Calculated properties

crystal & symmetry & case & method & result \\
\hline
Cu2AlPSe4 & I-4 & - & HSE06 hybrid DFT & calculated band gap 0.76 eV \\
cubic PbVO$_{3}$ & Pm$\bar{3}$m & - & DFT (PBE) & energy of formation -1.85 eV/atom \\
orthorhombic Ba$_{2}$FeO$_{3}$ & Immm & - & r2SCAN+U & largest atomic moment 3.37 μB; magnetisation 0.00 T; lead of parallel spins over the best other order -76 meV per magnetic atom \\
hexagonal BiTeF & P6$_{3}$mc & - & r2SCAN+rVV10 & energy of formation -1.22 eV/atom \\
hexagonal AgMnCl$_{3}$ & P6$_{3}$22 & - & r2SCAN+rVV10 & energy of formation -1.23 eV/atom \\
monoclinic Na$_{3}$ScZrSe$_{5}$ & Cm & gap: HSE06, wavelength: 589, thickness: 500 & r2SCAN with independent particles and HSE06's gap, at long wavelengths & long-wave refractive index by independent particles 2.63; long-wave birefringence by independent particles 0.270 \\
GdNiBi & F-43m & - & DFT (PBE) & energy of formation -0.68 eV/atom \\
hexagonal SrAg$_{2}$In$_{3}$ & P6/mmm & - & r2SCAN meta-GGA & energy of formation -0.31 eV/atom \\
triclinic LiCrVO$_{4}$F & P$\bar{1}$ & element: Li & r2SCAN+U & energy above rivals once emptied of Li 87 meV per atom \\
cubic Ti$_{6}$Al$_{2}$CO & Fm$\bar{3}$m & - & r2SCAN meta-GGA & volume 14.2 Å³/atom \\
tetragonal KIn$_{3}$S$_{4}$ & I422 & - & r2SCAN+rVV10 & net moment 0.00 μB/atom \\
Eu2ON & P4/mmm & - & r2SCAN meta-GGA & shear modulus 71 GPa; Young's modulus 177 GPa \\
BiAsBr₅Cl & P-1 & - & PBE+D3 & volume 32.4 Å³/atom \\
Mn3PtZn & P212121 & - & r2SCAN meta-GGA & energy of formation -0.36 eV/atom \\
tetragonal MnSnF$_{4}$ & I4$_{1}$md & - & r2SCAN meta-GGA & largest altermagnetic splitting 0.29 eV; mean altermagnetic splitting 0.046 eV; lead of the best altermagnetic order over the best other 10.0 meV per magnetic atom \\
trigonal Cs$_{7}$(TeO$_{3}$)$_{2}$I$_{3}$ & P$\bar{3}$ & - & HSE06 hybrid DFT & calculated band gap 4.91 eV \\